According to PBE0-D3(BJ)/SMD//B3LYP-D4, the aqueous reaction HCl + Si(OH)3(OIn(OH)2(H2O)) → Si(OH)4 + InCl(OH)2(H2O) (undissociated molecules at 1 mol/L in pure water, no explicit solvent) (remark: checked against only a few measurements) has a Gibbs free energy change for the reaction at 25 °C of -80.3 kJ/mol.

At the LC-ωPBE-D3(BJ)/SMD//B3LYP-D4 level, the H3PO4 + AlCl2(NH2)(H2O) reaction leading to NH3 + P(O)(OH)2(OAlCl2(H2O)) in an aqueous medium (pure water as a continuum only, non-dissociated solutes at 1 mol/L) (remark: checked against only a few measurements) shows a Gibbs free energy change for the reaction at 25 °C of 4.9 kJ/mol.

According to r2SCAN-D4/SMD//B3LYP-D4, the aqueous reaction H2O2 + Si(OH)3(Si(GeH3)(SiH3)2) → H2O + Si(OH)3(OSi(GeH3)(SiH3)2) (undissociated molecules at 1 mol/L in pure water, no explicit solvent) (remark: checked against only a few measurements) has a Gibbs free energy change for the reaction at 25 °C of -502.1 kJ/mol.

According to PBE0-D3(BJ)/SMD//B3LYP-D4, the aqueous reaction with reactants Si(OH)2(CH3)2 and HF and products CH4 and SiF(OH)2(CH3) (pure water as a continuum only, non-dissociated solutes at 1 mol/L) (remark: checked against only a few measurements; the continuum hydrates HF too weakly) has a Gibbs free energy change for the reaction at 25 °C of -137.0 kJ/mol.

According to ωB97M-V/SMD//B3LYP-D4, the aqueous reaction with reactants HOCl and Ge(SiH3)4 and products HCl and Ge(SiH3)3(OSiH3) (pure water as a continuum only, non-dissociated solutes at 1 mol/L) (remark: checked against only a few measurements) has a Gibbs free energy change for the reaction at 25 °C of -314.6 kJ/mol and a reaction electronic energy of -317.6 kJ/mol.

At the r2SCAN-D4/SMD//B3LYP-D4 level, the aqueous reaction SiH2(CH3)2 + H2O → SiH(OH)(CH3)2 + H2 (undissociated molecules at 1 mol/L in pure water, no explicit solvent) (remark: checked against only a few measurements) shows a Gibbs free energy change for the reaction at 25 °C of -77.6 kJ/mol.

At the ωB97M-V/C-PCM//B3LYP-D4 level, the aqueous reaction with reactants HF and Zr(OH)(OSiH3)3 and products SiH3(OH) and ZrF(OH)(OSiH3)2 (pure water as a continuum only, non-dissociated solutes at 1 mol/L) (remark: checked against only a few measurements) shows a Gibbs free energy change for the reaction at 25 °C of -28.8 kJ/mol.

According to PBE0-D3(BJ)/SMD//B3LYP-D4, the aqueous reaction S(O)2(OH)(OOH) + H15FOSi10 (SMILES O[Si]1(F)[SiH]2[SiH2][SiH]3[SiH2][SiH]([SiH2]2)[SiH2][SiH]1[SiH2]3) → H2SO4 + H15FO2Si10 (SMILES O[Si]1(F)O[SiH]2[SiH2][SiH]3[SiH2][SiH]([SiH2]2)[SiH2][SiH]1[SiH2]3) (pure water as a continuum only, non-dissociated solutes at 1 mol/L) (remark: checked against only a few measurements) has a Gibbs free energy change for the reaction at 25 °C of -513.9 kJ/mol.

At the PBE0-D3(BJ)/SMD//B3LYP-D4 level, the aqueous reaction with reactants H2O2 and Si(OH)3(SiH2PH2) and products H2O and Si(OH)3(OSiH2PH2) (pure water as a continuum only, non-dissociated solutes at 1 mol/L) (remark: checked against only a few measurements) shows a Gibbs free energy change for the reaction at 25 °C of -523.4 kJ/mol.

At the ωB97M-V/SMD//B3LYP-D4 level, the aqueous reaction with reactants H2O2 and SiH2(OH)(SiH3) and products H2O and SiH(OH)2(SiH3) (pure water as a continuum only, non-dissociated solutes at 1 mol/L) (remark: checked against only a few measurements) shows a Gibbs free energy change for the reaction at 25 °C of -435.9 kJ/mol and a reaction electronic energy of -453.8 kJ/mol.

At the LC-ωPBE-D3(BJ)/SMD//B3LYP-D4 level, the aqueous reaction HF + SiH2F(SiH3) → SiHF2(SiH3) + H2 (undissociated molecules at 1 mol/L in pure water, no explicit solvent) (remark: checked against only a few measurements; the continuum hydrates HF too weakly) shows a Gibbs free energy change for the reaction at 25 °C of -102.4 kJ/mol.

According to PBE0-D3(BJ)/SMD//B3LYP-D4, the solution reaction HF + B(NH2)2(NHB(NH2)2) → BF(NH2)2 + B(NH2)3 (solvent: water) (pure water as a continuum only, non-dissociated solutes at 1 mol/L) (remark: checked against only a few measurements; the continuum hydrates HF too weakly) has a Gibbs free energy change for the reaction at 25 °C of -67.3 kJ/mol.

At the DLPNO-CCSD(T)/CBS//B3LYP-D4 plus ωB97M-V/SMD solvation level, the aqueous reaction with reactants HF and SiF3(CF3) and products CHF3 and SiF4 (pure water as a continuum only, non-dissociated solutes at 1 mol/L) (remark: checked against only a few measurements; the continuum hydrates HF too weakly) shows a Gibbs free energy change for the reaction at 25 °C of -187.6 kJ/mol.

According to r2SCAN-D4/SMD//B3LYP-D4, the aqueous reaction H2O2 + Ge(OH)(GeH3)2(OGeH3) → Ge(OH)(OOH)(GeH3)2 + GeH3(OH) (undissociated molecules at 1 mol/L in pure water, no explicit solvent) (remark: checked against only a few measurements) has a Gibbs free energy change for the reaction at 25 °C of -2.4 kJ/mol.

According to LC-ωPBE-D3(BJ)/SMD//B3LYP-D4, the aqueous reaction with reactants HF and SiF3(SiH2PH2) and products SiF4 and SiH3(PH2) (pure water as a continuum only, non-dissociated solutes at 1 mol/L) (remark: checked against only a few measurements; the continuum hydrates HF too weakly) has a Gibbs free energy change for the reaction at 25 °C of -114.5 kJ/mol.

According to r2SCAN-D4/SMD//B3LYP-D4, the aqueous reaction H2O + Ga(OH)2(NHGaCl2(H2O))(H2O) → Ga(OH)2(NH2)(H2O) + GaCl2(OH)(H2O) (undissociated molecules at 1 mol/L in pure water, no explicit solvent) (remark: checked against only a few measurements) has a Gibbs free energy change for the reaction at 25 °C of -0.3 kJ/mol.

According to r2SCAN-D4/SMD//B3LYP-D4, the aqueous reaction HF + Si(OH)2(OSiH3)(CH2NH2) → SiF(OH)2(CH2NH2) + SiH3(OH) (undissociated molecules at 1 mol/L in pure water, no explicit solvent) (remark: checked against only a few measurements; the continuum hydrates HF too weakly) has a Gibbs free energy change for the reaction at 25 °C of -33.8 kJ/mol.

At the LC-ωPBE-D3(BJ)/SMD//B3LYP-D4 level, the aqueous reaction HF + Zn(OH)(SH)(H2O)2 → H2S + ZnF(OH)(H2O)2 (undissociated molecules at 1 mol/L in pure water, no explicit solvent) (remark: checked against only a few measurements; the continuum hydrates HF too weakly) shows a Gibbs free energy change for the reaction at 25 °C of -5.2 kJ/mol.

At the r2SCAN-D4/SMD//B3LYP-D4 level, the aqueous reaction H2O + H16GeOSi9 (SMILES O[Si]12[SiH2][SiH]3[SiH2][SiH]([SiH2][SiH]([SiH2]3)[GeH2]1)[SiH2]2) → H18GeO2Si9 (SMILES O[Si]1(O)[SiH2][SiH]2[SiH2][SiH]([GeH3])[SiH2][SiH]([SiH2]2)[SiH2]1) (pure water as a continuum only, non-dissociated solutes at 1 mol/L) (remark: checked against only a few measurements) shows a Gibbs free energy change for the reaction at 25 °C of -35.0 kJ/mol.

At the LC-ωPBE-D3(BJ)/SMD//B3LYP-D4 level, the aqueous reaction H2O2 + Ge(OH)(OGeH3)3 → Ge(OH)(OOH)(OGeH3)2 + GeH3(OH) (undissociated molecules at 1 mol/L in pure water, no explicit solvent) (remark: checked against only a few measurements) shows a Gibbs free energy change for the reaction at 25 °C of 20.8 kJ/mol.

According to ωB97M-V/C-PCM//B3LYP-D4, the aqueous reaction SiF3(CH=CH2) + H2O → CH2(=CH2) + SiF3(OH) (pure water as a continuum only, non-dissociated solutes at 1 mol/L) (remark: checked against only a few measurements) has a Gibbs free energy change for the reaction at 25 °C of -98.5 kJ/mol.

At the r2SCAN-D4/SMD//B3LYP-D4 level, the aqueous reaction with reactants H3PO4 and Ge(OH)(OGeOH) and products P(O)(OH)2(OGeOH) and Ge(OH)2 (pure water as a continuum only, non-dissociated solutes at 1 mol/L) (remark: checked against only a few measurements) shows a Gibbs free energy change for the reaction at 25 °C of -14.1 kJ/mol.